Task: estimate the harmonic transition-state theory on RPBE//rev-vdW-DF2 result for the reaction CN* → C* + N* on Ru(10-15).
Answer: log10 of the forward rate constant in s⁻¹ (200 °C) -1.7, log10 of the forward rate constant in s⁻¹ (300 °C) 0.9, log10 of the forward rate constant in s⁻¹ (400 °C) 2.7 and log10 of the backward rate constant in s⁻¹ (300 °C, per site at unit coverages) 0.7